Simulation summary

According to DFT-PBEsol, substitutional Ta on the Ti site in hexagonal TiPdSi [P-62m] (1 in 9) has a density of states within about 0.4 eV of the Fermi level of 0.585 states/eV per atom.

At the optB86b-vdW level, monoclinic HfRh6Al5 [C2/m] shows a density of states within about 0.4 eV of the Fermi level of 0.409 states/eV per atom.